{"compound": "Cs4AuI2Cl", "space_group": "P2/m, No. 10", "method": "r2SCAN meta-GGA", "highest Γ-point phonon frequency of the simulation cell [1/cm]": 95.40}
{"compound": "CsKScBiTe4", "space_group": "P2/m, No. 10", "method": "r2SCAN+D3(BJ)", "volume per atom [Å³/atom]": 36.2}
{"compound": "Mg-Sc-Pb compound Mg2ScPb", "space_group": "P4/mmm, No. 123", "method": "rVV10", "E_f [eV per atom]": -0.22}
{"compound": "Ti-Ir-Pt compound TiIrPt", "space_group": "P63/mmc, No. 194", "method": "r2SCAN+rVV10", "mean density of states in a window of roughly ±0.2 eV centred on E_F [states/eV per atom]": 0.576}
{"compound": "Rb-Sr-Mg-Bi compound Rb2SrMgBi2", "space_group": "P-4m2, No. 115", "system": "on the lattice of Cs2SrMgBi2", "method": "HSE06 hybrid DFT", "theoretical direct band gap [eV]": 0.831}
{"compound": "CdMg3SeTe3", "space_group": "P3m1", "method": "PET-MAD-S 1.6 (machine-learned potential)", "G_VRH [GPa]": 11.02, "polycrystalline Young's modulus (Hill) [GPa]": 30.18, "elastic stiffness c11 [GPa]": 54.09, "elastic stiffness c12 [GPa]": 31.78, "elastic stiffness c13 [GPa]": 27.46, "elastic stiffness c33 [GPa]": 63.93}
{"compound": "CrB-type nickel monoboride", "system": "-3% uniaxial strain along [010]", "method": "r2SCAN meta-GGA", "mean density of states in a window of roughly ±0.2 eV centred on E_F [states/eV per atom]": 0.282, "average Fermi velocity [10⁵ m/s]": 4.623, "strain-induced change in total energy [meV atom⁻¹]": 9.502, "σ (uniaxial, tension positive) [GPa]": -13.29}
{"compound": "ordered Zr0.5Ti0.5Zn2", "space_group": "F-43m, No. 216", "method": "HSE12s", "volume per atom [Å³/atom]": 16.2}
{"compound": "VAu", "space_group": "P4/nmm", "system": "on the lattice of TiAu", "method": "N12", "mean density of states in a window of roughly ±0.2 eV centred on E_F [states/eV per atom]": 1.186, "average Fermi velocity [10⁵ m/s]": 2.374, "spin polarisation near the Fermi level [%]": 5.79, "maximum site-projected spin moment [μB]": 0.456}
{"compound": "Ti-Nb compound TiNb7", "space_group": "P4/mmm, No. 123", "method": "DFT-LDA", "theoretical band gap [eV]": 0.00, "lab value": "Nb0.875Ti0.125 (alloy, Im-3m): band gap = 0 eV (a metal, no gap)"}
{"compound": "Hf2PdH2 (hafnium palladium hydride)", "space_group": "I4/mmm, No. 139", "method": "GGA-PBEsol", "product of resistivity and electron mean free path along the c direction [10⁻¹⁶ Ω m²]": 9.295}
{"compound": "RbNa2P (rubidium sodium phosphide)", "space_group": "Fm-3m, No. 225", "method": "HSE06 hybrid DFT", "theoretical direct band gap [eV]": 1.581}